| Formula | Space group | Case | Method | Remark | Result |
|---|---|---|---|---|---|
| rhombohedral Ni3CuS8 | R-3 | substitutional Zn on the Ni site, on 1 of 6 sublattice sites | GAM | doubtful: the cells may be in different spin or electronic states, so their differences needn't come from the stated change | density of states within about 0.4 eV of the Fermi energy 0.477 states/eV per atom |
| EuZnSbF | - | (100) film, about 8 Å thick | PBEsol | - | unit-cell edge length a 4.233 Å; b-axis length 9.077 Å; nearest-neighbor distance averaged over all atoms 2.504 Å; distance between the outermost atomic planes 6.873 Å |
| cubic GdHg(110) surface | Pm-3m | 7.8 Å thin film | r²SCAN | - | net magnetic moment μ 4.03 Bohr magnetons per atom |
| CaBiO2I | I4mm | (100) surface, 4.0 Å film | HSE06 | - | EA 2.69 eV |
| cubic V6AlGe | Pm-3 | neutral Ge antisite on the Al site, 32-atom cell, chemical potentials of the pure elements | r²SCAN | - | E_form -0.80 eV |
| VCu2 | - | (101) film, ≈10-Å-thick layer, film plane {331} in the underlying cubic frame | LDA | - | computed bandgap 0.00 eV |
| rhombohedral GaS | R-3m | substitutional Ru on the Ga site, on 1 of 14 sublattice sites | PET-OMat-S+D3(BJ) (machine-learned potential) | - | energy of substitution 2.74 eV |
| rhombohedral NaZnSeH | R-3m | neutral Se-site vacancy, 32 atoms per supercell | HSE06 | - | computed largest energy gap near the Fermi level 1.468 eV; computed electronic gap between occupied and empty levels 1.468 eV |
| tetragonal ordered YSc0.5Al0.5N2 | I-4 | neutral Al-site vacancy, 40-atom cell, chemical potentials of the pure elements | r²SCAN | - | E_form 9.23 eV |
| tetragonal SrPdNiSb2 | P4/nmm | - | PBEsol | - | formation enthalpy -0.66 eV atom⁻¹ |
| WPt2Ni | I4/mmm | (100) surface, 9.5 Å film | r²SCAN | - | density of states within about 0.2 eV of the Fermi energy 0.667 states/eV per atom |
| YMnRuC2 | I-4m2 | Mo substituting for Ru, 1 in 5 | HSE12s | doubtful: it relaxed to a cell whose proportions differ from the given one's by over 8% | density of states within about 0.4 eV of the Fermi energy 0.257 states/eV per atom; spin polarization near the Fermi level -6.26 %; net magnetic moment of the simulation cell (spin only) 13.75 μB; largest local magnetic moment (spin contribution) 3.520 μB |
| cubic LaScAl2 | Fm-3m | neutral Al-site vacancy, 64-atom cell, chemical potentials of the pure elements | rev-vdW-DF2 | doubtful: it includes the strain energy of another functional's geometry | E_form 1.03 eV |
| RbHS | Cmcm | (100) surface, 12.2 Å film | r2SCAN+D4 | - | VBM depth below vacuum 4.50 eV |
| monoclinic SrPO3F | P21/c | - | optB88-vdW | - | computed largest energy gap near the Fermi level 5.629 eV; computed electronic gap between occupied and empty levels 5.629 eV |
| CaVB4 | P6/mmm | neutral Ca vacancy, 24-atom cell, from the pure elements | HSE06 | doubtful: it includes the strain energy of another functional's geometry | E_form 0.92 eV |